Formula; Case; Functional; Remark; Shortest Cu-Cu bond length in the cluster [Å]; Nearest-neighbor distance to a surface H atom [Å]; q_B(cluster) [e]; sum of the Hirshfeld spin moments of the cluster atoms [μB]; Adhesion energy from a single-point free-cluster reference at the supported geometry (positive if bound) [eV]
a 5-atom Cu cluster on Si(100)-(2×1), with one OH and one H on each dimer, and every OH on the same side of the row; lowest flat-lying form; r2SCAN+rVV10; "an atom lies within the surface; the flat form isn't level"; 2.32; 1.70; -0.22; 0.3; 6.02